Simulation summary

[transition-state theory on r²SCAN+rVV10] bare copper(111), reaction Hf(NMe2)4 → C8H23HfN4* + H* (by C-H scission; Hf(NMe2)4 = tetrakis(dimethylamido)hafnium) at a full inhibitor layer of 3-hexyne (bound by hexyne → C6H9* + ½ H2; 2.7 per nm²), cell footprint 1.48 nm², gas pressure set to 10 Pa (remark: not checked against measurements; a product has no bond to the surface, and might desorb; an unconfirmed saddle; assumes that the H is carried off; the inhibitors move aside, over an unknown barrier; with estimated vibrations): log10 of the net rate per site in s⁻¹, ignoring competing reactions (150 °C) = -15.7, log10 of the net rate per site in s⁻¹, ignoring competing reactions (250 °C) = -13.8, log10 of the net rate per site in s⁻¹, ignoring competing reactions (350 °C) = -12.4